DFT results

Q: What does optPBE-vdW give for Cd$_{3}$Hg$_{3}$Se$_{2}$Te$_{4}$ [Cm] (remark: doubtful: it includes the strain energy of another functional's geometry)?
A: The heat of formation is -0.3 eV per atom.

Q: What does SevenNet-l3i5 (machine-learned potential) give for Sc$_{2}$NiSi$_{4}$ [Ibam]?
A: The heat of formation is -0.5 eV per atom.

Task: estimate the r2SCAN-L result for NaInBiH [P6$_{3}$mc] (remark: doubtful: it includes the strain energy of another functional's geometry).
Answer: heat of formation -0.2 eV per atom

Q: What does PET-OMat-S (machine-learned potential) give for MnFe$_{2}$Al [P4/mmm]?
A: The heat of formation is -0.2 eV per atom.

Task: estimate the vdW-DF-C09 result for NbIrCo$_{2}$ [Amm2] (remark: doubtful: it includes the strain energy of another functional's geometry).
Answer: heat of formation -0.4 eV per atom

Q: What does HSE06 give for Ir$_{7}$In [Fm-3m] (remark: doubtful: it includes the strain energy of another functional's geometry)?
A: The heat of formation is 0.0 eV per atom.

Q: What does r2SCAN give for ZrNbSi$_{2}$Bi$_{2}$ [P4mm]?
A: The heat of formation is -0.3 eV per atom.

Task: estimate the PBEsol result for CuZn4O5 [Immm].
Answer: heat of formation -1.2 eV per atom